Ba₂SiSb₄ [C2/m] by r²SCAN => total magnetic moment per atom 0.00 Bohr magnetons per atom
HfMoS₂ [R3m] by rev-vdW-DF2 => mass per unit volume 7.34 g/cc, E_hull (compound itself excluded from the hull) 465 meV per atom, electronic DOS g(EF) 0.24 per eV per atom
Cu₃MoO₆ [Pa3̄], temperature: 300 by Boltzmann equation in PET-OMat, on a structure that the potential relaxed and DFT didn't => ratio of coherences' conductivity κC to total lattice thermal conductivity at 300 K (Boltzmann equation, machine-learned force field) 26.52 %, fractional four-phonon scattering rate Γ4/Γ_tot of heat-carrying phonons at 300 K from the Boltzmann transport equation (BTE) using an ML interatomic potential 10.6 %, mean free path above which phonons carry half of the heat at 300 K (Boltzmann transport, machine-learned potential) 49.3 nm, BTE-calculated a-axis lattice thermal conductivity κL at T = 300 K using a machine learning potential (MLP) 1.87 W/m-K, κL along b at 300 K (BTE, MLIP) 1.87 W/m-K, c-axis lattice thermal conductivity at 300 K from the Boltzmann transport equation with a machine-learned potential 1.87 W/m-K
CdInPS [R3m], temperature: 300, grain: 20 by Boltzmann equation in r²SCAN+rVV10 => r2SCAN BTE lattice thermal conductivity at 300 K, averaged over x, y and z 17.14 W/m-K, κ_lat along the lowest-conductivity axis (T = 300 K, BTE, r²SCAN) 16.32 W/m-K, ratio of maximum to minimum directional lattice thermal conductivity at 300 K from the Boltzmann transport equation with the r2SCAN functional 1.08, mean relative phonon linewidth at 300 K (BTE, r2SCAN) 0.63 %, coherence fraction κC/(κP + κC) at 300 K from r2SCAN BTE calculations 0.29 %, average κ_lat (r2SCAN+vdW, 300 K, grain size 20 nm) 3.34 W/m-K
Ba₂Ca₂Zn₃As₃F₅ [P4/nmm] by r²SCAN => atomic volume 18.7 Å^3/atom
In₃AlN₄ [Cm] by r²SCAN => ion-clamped dielectric constant (r²SCAN) 6.69
BiScCl₆ [R3] by r²SCAN => K0 9 GPa
TbCuGeH2 [P63/mmc] by GGA-PBEsol (remark: 4f moments left out) => total magnetic moment per atom 0.00 Bohr magnetons per atom
Cs₂GeCl₃F [Pnma] by DD-r²SCANH with spin-orbit coupling => Eg^dir − Eg (DD-r2SCANH) 0.00 eV
PbSe₄ [P2₁2₁2₁] by r²SCAN+rVV10 => shear elastic modulus 11 GPa, Young's modulus E 28 GPa
HfF₄(213) surface [I4/mmm] by r²SCAN+rVV10 => surface formation energy 0.34 J/m^2
CdGa₆As₄Se₄ [P4̄2m] by HSE06 => computed direct gap Eg^dir 1.54 eV